Computed values

1. m-Hf0.5Zr0.5O2 (011) slab in vacuum (P21/c, 16 cation layers), Hf/Zr/Hf/Zr plane sequence, bare faces: one-shot HSE06 on r2SCAN+rVV10 orbitals and geometries (remark: not checked against measurements; the k-mesh can miss a band edge) IP (surface with the higher vacuum level) 7.04 eV, ionization energy of the surface with the lower vacuum level 7.00 eV, χ (face with higher E_vac) 1.66 eV, electron affinity (EA) on the lower-vacuum-level side 1.62 eV, calculated bandgap (counting any surface states) 5.38 eV
2. a free-standing (110) film of 5 cation layers cut from monoclinic (P21/c) HfO2, bare: r2SCAN+rVV10 (remark: the same calculation in HSE06 missed its lab check; the k-mesh can miss a band edge) bulk-referenced ionization potential on the side with the higher vacuum level 6.25 eV, ionization energy (IE) from the bulk VBM to the lower of the two faces' vacuum levels 6.22 eV
3. a free-standing (100) film of 6 cation layers cut from polar orthorhombic (Pca21) ZrO2, polar axis c, 1×2 cell, bare, doped with 2 N for O and 1 O vacancy per 51 Å² cell, dopants in the second cation layer: r2SCAN+rVV10 (remark: not checked against measurements; the doped film is only metastable; the k-mesh can miss a band edge) ionization energy of the surface near the dopants 7.30 eV, ionisation energy of the far face 7.12 eV, electron affinity (EA) at the face closest to the dopants 3.75 eV, electron affinity Eea of the film face away from the dopants 3.57 eV, calculated bandgap (counting any surface states) 3.55 eV
4. 3-cation-layer unsupported (101) slab of anatase TiO2 (space group I41/amd), bare surfaces: HSE06 on r2SCAN+rVV10 geometries (remark: this method missed its lab check; the k-mesh can miss a band edge) ionisation potential from the bulk valence band maximum averaged over the two faces 8.50 eV
5. a free-standing (100) film of 6 cation layers cut from rutile (P42/mnm) SnO2, 2×1 cell, with 1 × (O replaced by 2 Cl) on each face per 30 Å² cell: r2SCAN+rVV10 (remark: the same calculation in HSE06 missed its lab check; the k-mesh can miss a band edge) ionisation potential from the bulk valence band maximum averaged over the two faces 8.72 eV
6. free-standing rs-ZnO(110) (bulk space group Fm-3m, thickness of 9 cation layers), bare surfaces: one-shot HSE06 on r2SCAN+rVV10 orbitals and geometries (remark: this method missed its lab check; the k-mesh can miss a band edge) ionisation potential from the bulk valence band maximum averaged over the two faces 6.60 eV
7. freestanding Al2O3 thin film with (001) surfaces and 6 cation layers derived from the bulk θ structure (C2/m), clean surfaces, biaxial strain ε = +2%, indices of the 11.8 × 2.9 × 5.6 Å bulk cell: r2SCAN+rVV10 (remark: not checked against measurements; the k-mesh can miss a band edge) energy from the valence band maximum to the vacuum level (average of both surfaces) 8.32 eV, Eea averaged over the two sides 4.48 eV, calculated bandgap (counting any surface states) 3.84 eV
8. free-standing (101) slab of tetragonal (P42/nmc) Hf0.5Zr0.5O2 with 6 cation layers, indexed on a 3.6 × 3.6 × 5.2 Å cell, Hf and Zr in alternate planes, bare, doped with 1 La for Hf and 1 interstitial H per 45 Å² cell, dopants in the outermost cation layer: one-shot HSE06 on r2SCAN+rVV10 orbitals and geometries (remark: not checked against measurements; the k-mesh can miss a band edge) ionization energy of the surface near the dopants 6.65 eV, ionisation energy of the far face 7.89 eV, electron affinity (EA) at the face closest to the dopants 1.04 eV, electron affinity Eea of the film face away from the dopants 2.29 eV, calculated bandgap (counting any surface states) 5.60 eV